{"compound": "Ca2TaNbN4", "space_group": "P2/m", "system": "(111) surface", "method": "r2SCAN", "work function φ [eV]": 1.74}
{"compound": "cubic ThPd6O8", "space_group": "Fm-3m", "system": "(211) face", "method": "r2SCAN", "work function φ [eV]": 4.97}
{"compound": "cubic thallium monosulfide", "space_group": "Fm-3m", "system": "(100) face", "method": "r2SCAN", "work function φ [eV]": 4.83}
{"compound": "rhombohedral cupric sulfide", "space_group": "R-3m", "system": "(0001) face", "method": "r2SCAN+D4", "work function φ [eV]": 5.75}
{"compound": "orthorhombic In3S4", "space_group": "Cmmm", "system": "(210) face", "method": "r2SCAN", "work function φ [eV]": 4.83}
{"compound": "tetragonal NiTaHf", "space_group": "P4/mbm", "system": "(332) face, spin-paired calculation", "method": "r2SCAN", "work function φ [eV]": 4.12}
{"compound": "cubic InNb6Sb", "space_group": "Pm-3", "system": "(221) face", "method": "PBEsol", "work function φ [eV]": 3.93}
{"compound": "tetragonal GaNi8Co7", "space_group": "P4/mmm", "system": "(112) face", "method": "r2SCAN", "work function φ [eV]": 4.61}